First-principles data

[HSE06 hybrid DFT] zinc blende SiGe, Co interstitial (Coᵢ), an ordered alloy, charge +1, spin 1, about Td symmetry, nucleus: Ge with 4 Si at 2.40 to 2.44 Å and 1 Co at 2.81 Å, 2.81 Å from the atom with the most spin, mean of 6 alike (remark: the isotropic part lacks core polarization): isotropic hyperfine coupling A_iso of the ⁷³Ge nucleus = -4.38 MHz, ⁷³Ge dipolar hyperfine constant T (A∥ = a_iso + 2T) = 0.20 MHz
[HSE06 hybrid DFT] Si (silicon), substitutional Au impurity adjacent to a substitutional Sn impurity (Au_Si–Sn_Si), most favourable atomic arrangement for each defect charge (remark: the spin is unsure): ΔV_rel (q = +1, E_F = E_V) = 13.6 Å³, charge-state +1 relaxation volume, Fermi level pinned to the conduction band edge = 10.8 Å³, minimum dE_f/dε over defect orientations for biaxial tensile strain in the (001) plane, q = +1, E_F at the VBM = -166 meV/%, (dE_f/dε_∥)_max over orientations, (001) biaxial strain, tension positive, q = +1, E_F = E_VBM = 16 meV/%, strain sensitivity of the defect formation energy under [110] uniaxial tensile stress, signed minimum over orientations (q = +1, Fermi level at VBM) = -130 meV/%, maximum strain derivative of the defect formation energy over orientations, uniaxial tension along [110], charge state +1, Fermi level at the VBM = 20 meV/%
[transition-state theory on RPBE//r²SCAN+rVV10] NH₂/NH-terminated β-Si₃N₄(0001) (6.0 and 6.0 nm⁻², respectively), etch step (*N)2(*NH)SiF + HF(g) → (*N)2SiF2···*NH2 (HF adding across the Si-N back bond (to *NH)), 1.50 nm² surface cell (remark: r2SCAN+rVV10 missed its lab check on barriers): common logarithm of the reaction frequency per free site in s⁻¹ at 250 °C, gas supplied at 1 Torr = -9.9, common logarithm of the reaction frequency per free site in s⁻¹ at 600 °C, gas supplied at 1 Torr = -5.0, common logarithm of the elementary-step rate constant in s⁻¹ at 25 °C, referenced to the adsorbed state = -15.3, common logarithm of the elementary-step rate constant in s⁻¹ at 250 °C, referenced to the adsorbed state = -3.4, common logarithm of the elementary-step rate constant in s⁻¹ at 600 °C, referenced to the adsorbed state = 3.0
[harmonic transition-state theory on rev-vdW-DF2] the reaction Rh(EtCp)(cod)* → Rh(cod)* + (EtCp)* on Rh(211) precovered with 1.1 (EtCp) per nm², 1.78 nm² cell, cod: 1,5-cyclooctadiene (remark: this method missed its lab check on clean surfaces' barriers; an adsorbate's ring lies on the surface, and has nearly left its metal; may be too fast, as any rise to the separated fragments isn't counted): log10 k_fwd (s⁻¹) at 200 °C = 11.8, log10 k_fwd (s⁻¹) at 300 °C = 11.9, log10 k_fwd (s⁻¹) at 400 °C = 12.0
[r²SCAN ΔSCF on r²SCAN+rVV10 geometries] fluorinated (1̄11) face of monoclinic-phase HfO₂ carrying 18.3 fluorine atoms per square nanometer, C atom (bonded to 3 H and C; C-C 1.54 Å; one of 2 alike) of intact adsorbed AlEt3, areal coverage of 0.76 per square nanometer (remark: not checked against measurements; the surface is metastable, as it has a lower form; partly dissociated, with a bond stretched by over 18%; a bond of the surface opens): ΔE_B(C 1s) relative to C bound to 3 H and C in the free Al(C2H5)3 molecule = -0.04 eV, initial-state C 1s core-level binding-energy shift (reference: C bonded to 3 H and C in gaseous AlEt3) = 0.85 eV, core-hole screening (final-state) term of the C 1s shift relative to C bonded to 3 H and C in gaseous triethylaluminium = -0.89 eV
[r²SCAN with HSE06 band edges] CuAu-I GaAlAs₂, Fe interstitial (Feᵢ), chemically ordered alloy, growth conditions giving the lowest formation energy, Δμ(Fe) = 0 eV with respect to elemental Fe (remark: a lower state may be missing; not checked against measurements): energy of formation for net charge +2 with the electron chemical potential at the VBM = 1.12 eV, energy of formation for net charge +1 with the electron chemical potential at the VBM = 1.35 eV, energy of formation for net charge 0 with the electron chemical potential at the VBM = 2.51 eV, formation energy with the Fermi level at midgap = 2.27 eV
[HSE06 on r²SCAN+rVV10 geometries] Y-doped polar orthorhombic HfO₂ (Pca2₁) with Y on 12.5% of cation sites and charge-compensating vacancies on 3.12% of O sites, lattice-matched to the polar phase's (111) plane under -2% biaxial strain, own minimum-energy orientation, cation disorder from a single Hf₂₈Y₄O₆₂ SQS (remark: not checked against measurements): calculated electronic band gap (counting any defect levels) = 5.5 eV
[HSE06 hybrid DFT] InAl₃As₄ (P4̄3m), Zn interstitial (Znᵢ), ordered phase of the alloy (remark: a lower state may be missing; this method missed its lab check): (2+/0) CTL above the VBM = 1.36 eV, (2+/0) CTL below the CBM = 0.79 eV
[HSE06 hybrid DFT] zinc-blende InP (F-43m), B on In's site next to interstitial H, charge 0, spin 1/2, about C3v symmetry, nucleus: In with 4 P at 2.56 to 2.57 Å, 10.76 Å from the atom with the most spin, mean of 3 alike (remark: this charge is never the stable one): N↑ − N↓ in the atom's Voronoi cell = 0.001 electrons
[DLPNO-CCSD(T)/CBS//B3LYP-D4 plus ωB97M-V/SMD solvation] Si–H bond oxidation in SiH₃-H by aqueous ClO⁻, stepwise oxidation mechanism, 3 additional explicit waters, etchant concentration 1 mol/L (remark: this method missed its lab check; the change with temperature is unreliable; only the oxidant's O transfer was searched, and its Cl transfer may be much faster): log10(k_Eyring/s⁻¹) per bond at 80 °C with 1 mol/L etchant = -1.5
[r²SCAN-D4//rev-vdW-DF2] solid Zn(C8H14NO)2 (C8H14NO has SMILES CCCN=C(C)C=C(C)[O-]), molecular lattice, space group C2, primitive-cell Z = 2 (remark: the same calculation in rev-vdW-DF2 missed its lab check on differences between like compounds): sublimation enthalpy ΔH_sub at 298 K = 129.3 kJ/mol
[binary-encounter-Bethe (BEB) theory on G0W0 levels//ωB97X-D3(BJ)] gaseous ReF4, name: rhenium tetrafluoride (remark: not checked against measurements): k_iz (Maxwellian, T_e = 2 eV) = 5.7e-17 m³/s, k_iz (Maxwellian, T_e = 3 eV) = 6.9e-16 m³/s, k_iz (Maxwellian, T_e = 5 eV) = 6.3e-15 m³/s, k_iz (Maxwellian, T_e = 10 eV) = 4.4e-14 m³/s
[transition-state theory on r²SCAN+rVV10] amorphous phase of TiO₂, reaction Ti-O + H2S → Ti-SH + H-O of one molecule with one Ti-O bond, at one 2.08 Å bond selected for low transition-state and product energies, attacked Ti coordinated by 5 O, leaving O by 2 Ti, Ti–O–Ti angle 143° (remark: not checked against measurements; a learned potential made the glass; other bonds change too; may be several orders of magnitude too high; the search is unsure in glasses with a metal; the attacked bond doesn't fully break; includes a lasting rearrangement of the glass; no tunnelling or back reaction): log10 of the reaction rate per bond in s⁻¹ at 25 °C, in equilibrium with the gas at 1 bar = -8.1
[PBEsol on rescaled r²SCAN geometries] Os2Al3 (I4/mmm), free-standing 0.63 nm diameter [100] nanowire, 7 atoms per repeat, as Al4Os3, 300 K, current along the wire (remark: not checked against measurements; functionals differ widely on its moments): conductance in the ballistic limit = 4.32 G₀, Sharvin conductance per unit cross section G_Sh/A = 1.09 ×10¹⁵ S/m², ratio of ballistic conductance per cross-sectional area to that of the bulk = 1.95, conductivity normalised by its bulk value at the same constant τ = 0.982, ratio of majority-spin to total ballistic conductance = 47 %
[r²SCAN on HSE06 geometries] alpha-alumina (R3̄c), Rh interstitial (Rhᵢ), charge +2, spin 1/2, about Ci symmetry, nucleus: Rh with 6 O at 2.01 to 2.16 Å and 2 Al at 2.27 to 2.28 Å, part of the defect and with the most spin (remark: transition-metal guests' couplings missed their lab check; the orbital term is left out, and may be large): Fermi contact hyperfine coupling of ¹⁰³Rh = 53.4 MHz, anisotropic ¹⁰³Rh hyperfine constant b (A∥ = a + 2b) = -23.5 MHz
[ωB97X-D3(BJ)] protonolysis reaction Sn(CH₃)₃F(g) + HF(g) → Sn(CH₃)₂F₂(g) + CH₄(g): first reactant's reacting Sn–C bond length = 2.12 Å, Mayer's bond order for the reacting tin-carbon bond in the first-listed reactant = 1.04, Hirshfeld charge of Sn in the first reactant = 0.61 e, length of the hydrogen–fluorine bond that reacts in the second reactant = 0.93 Å, Mayer bond order of the reacting H-F bond in the second reactant = 0.97
[r²SCAN+rVV10] alpha-cristobalite SiO₂ (101) surface carrying 4.9 × 10¹⁴ single silanols/cm², band of the bend of OH bonded to Mo and Si (one mode per cell) at the reacting site after the step O-MoOCl3* + H → O-MoOCl2* + HCl (earlier: MoOCl4 binds at O-H and loses Cl as HCl), cell area 1.6 nm² (remark: such values missed their lab check in r2SCAN+rVV10; the product may have lower forms): ν̃_harm = 1119 1/cm
[HSEsol] beta-gallium oxide (C2/m), Ca on the Ga site adjacent to Ge on the Ga site (Ca_Ga–Ge_Ga), most favourable atomic arrangement for each defect charge (remark: the supercell may bias an open shell's anisotropy; not checked against measurements): lowest eigenvalue of the elastic dipole tensor in charge state +1, with the Fermi level at the VBM (positive for lattice expansion) = 6.5 eV, middle eigenvalue of the elastic dipole tensor, charge state +1, E_F at the valence band maximum (positive for lattice expansion) = 12.1 eV, largest eigenvalue of the defect force-dipole tensor at charge +1, with the Fermi level at the valence band edge (positive when the defect expands the lattice) = 15.4 eV
[DFT (PBEsol)] interstitial O at the (11-22) twin boundary in WC-type TaN, one solute atom per 0.84 nm² (remark: not checked against measurements): E_seg at the most stable site, relative to a bulk TaN interstitial site (negative = bound) = -3.88 eV
[r2SCAN meta-GGA] diamond-cubic Ge (Fd-3m), interstitial F next to interstitial O, at the measured lattice, charge -1, Cs symmetry, local vibrational mode: the 2nd highest of 2 (remark: the cell may be too small): change in harmonic vibrational frequency upon ¹⁸O labeling of the ¹⁶O atom of the defect = -18.6 1/cm
[r2SCAN meta-GGA] Ta-substituted R3m InGaZnO₄ (Zn-site fraction 6.25%, dopant density 7.7×10²⁰ cm⁻³), layered Ga/Zn ordering, periodically repeated neutral impurities of C_s symmetry, r2SCAN lattice of the pure host crystal, spin-orbit coupling not included (remark: not checked against measurements): band velocity at E_F normalised to the undoped value after correction for band folding by the dopant array = 0.97, spectral weight of the unfolded band at the Fermi surface = 94 %, Ta-projected weight of the band at E_F = 1.7 %, contribution of the replaced host atom to the band at the Fermi surface before doping = 0.5 %
[RPBE on r²SCAN geometries] W (tungsten) (Pm3̄n), Be hopping between interstitial positions (remark: not checked against measurements): dissolution energy of Be at the rate-limiting saddle point (reference: bulk beryllium) = 3.77 eV
[HSE06 hybrid DFT] zircon-type ZrSiO₄, P on the Si site adjacent to a H interstitial (P_Si–Hᵢ), charge -1, spin 1/2, about C1 symmetry, nucleus: H with 1 P at 1.38 Å, part of the defect, 5.06 Å from the atom with the most spin (remark: this charge is never the stable one): smallest-magnitude principal value of the ¹H hyperfine tensor = -0.08 MHz, ¹H A-tensor principal component of second-largest magnitude = -0.22 MHz, largest-magnitude principal value of the ¹H hyperfine tensor = 1.96 MHz
[r²SCAN+rVV10] one O atom on free-standing graphene with a V_6 pore whose 6 edge carbons are each capped by one F, activated complex for permeation: frozen-sheet ν̃_harm of the highest guest mode = 1135 1/cm, 2nd highest harmonic normal-mode frequency of the guest with all host atoms fixed = 459 1/cm, harmonic frequency of the adsorbate's 3rd highest mode (substrate held fixed) = 196 1/cm